Simulation summary

Formula  Symmetry  System  Theory  Result
(110)-oriented SnCu2SSe2 surface  Cmc21, No. 36  11.8 Å thick layer  HISS  calculated electronic band gap 1.3 eV
Nb2Mn3Pt  R-3m  Ni substituting for Pt, 1 in 4  r2SCAN+rVV10  electronic density of states near the Fermi level (within about 0.4 eV) 0.927 states/eV per atom